Within Boltzmann equation in PET-MAD, on a structure that the potential relaxed and DFT didn't, Sn19Ge4 (I-43m) (temperature: 300) is found to have a κC/(κP + κC) at room temperature (phonon BTE, ML potential) of 2.72 %, a MLIP-BTE ratio of four-phonon to total scattering for heat-conducting modes at room temperature of 17.1 %, a MFP below which phonons contribute 50% of κ_lat at room temperature (ML potential, BTE) of 212.2 nm, an aa component of the lattice thermal conductivity tensor at room temperature (phonon Boltzmann equation, ML interatomic potential) of 4.69 W/(m·K), a phononic thermal conductivity κph parallel to the crystallographic b axis at room temperature from the BTE with a machine learning potential (MLP) of 4.69 W/(m·K) and a c-axis lattice thermal conductivity at room temperature from the Boltzmann transport equation with a machine-learned potential of 4.69 W/(m·K).